## ordered GaSe0.25S0.75 in Cm
r2SCAN+D3(BJ) results
remark: without LO-TO splitting
maximum zone-center phonon frequency (no LO-TO splitting): 363 cm-1

## ordered Mg0.8Hg0.2S0.2Te0.8 in R3m
PET-OMAD-S (machine-learned potential) results
remark: without LO-TO splitting
maximum zone-center phonon frequency (no LO-TO splitting): 350 cm-1

## Ti2CoAl3 in R-3m
SevenNet-l3i5 (machine-learned potential) results
remark: without LO-TO splitting
maximum zone-center phonon frequency (no LO-TO splitting): 596 cm-1

## YMnF6 in Fm-3m
DFT-PBEsol results
remark: without LO-TO splitting
maximum zone-center phonon frequency (no LO-TO splitting): 618 cm-1

## Pd3Zn in Pm-3m
DFT (LDA) results
remark: without LO-TO splitting
maximum zone-center phonon frequency (no LO-TO splitting): 237 cm-1

## L12 Fe3Ga in Pm-3m, +2% biaxial strain in the (001) plane
DFT-r2SCAN results
remark: without LO-TO splitting
maximum zone-center phonon frequency (no LO-TO splitting): 310 cm-1

## PtSr2Zn in Amm2
PET-OMAD-S (machine-learned potential) results
remark: without LO-TO splitting
maximum zone-center phonon frequency (no LO-TO splitting): 178 cm-1

## CuHfSc in I4mm
PET-MAD-S 1.6 (machine-learned potential) results
remark: without LO-TO splitting
maximum zone-center phonon frequency (no LO-TO splitting): 204 cm-1